Simulation summary

Compound & Space group & Method & Remark & Bulk modulus [GPa] & experimental value \\
\hline
hexagonal ZrNb$_{3}$N$_{4}$ & P-6m2 & PBEsol & - & 320 & - \\
monoclinic CsGaO$_{2}$ & C2/m & r²SCAN & - & 112 & - \\
monoclinic HfZrN & P2/m & PBEsol & - & 169 & - \\
monoclinic Pd$_{3}$PtGe$_{2}$ & C2/c & PBEsol & doubtful: it relaxed to a cell whose proportions differ from the given one's by over 8% & 179 & - \\
tetragonal Ni$_{3}$Pt$_{5}$Si$_{4}$ & I-42m & PBEsol & - & 213 & - \\
Ca3Ga2Ge4 & C2/m & PET-MAD-S 1.6 (machine-learned potential) & - & 52 & - \\
hexagonal Cu$_{3}$Sn$_{2}$Bi & P6$_{3}$/mmc & PBEsol & - & 88 & - \\
orthorhombic Pb$_{3}$Se$_{2}$S & Cmcm & r²SCAN & - & 52 & - \\
monoclinic BaScAuSe$_{3}$ & P2$_{1}$/m & PET-MAD-S 1.6 (machine-learned potential) & - & 48 & - \\
monoclinic Y$_{4}$N$_{2}$Br$_{5}$Cl & Cm & SevenNet-l3i5+D3(BJ) (machine-learned potential) & - & 26 & - \\
Cd2SePo & I-42d & r²SCAN & - & 42 & - \\
rhombohedral calcium zirconate & R3c & MACE-MPA-0+D3(BJ) (machine-learned potential) & - & 143 & CaZrO3 (GdFeO3-type perovskite, Pnma): bulk modulus = 154 GPa (isothermal, from high-pressure compression) \\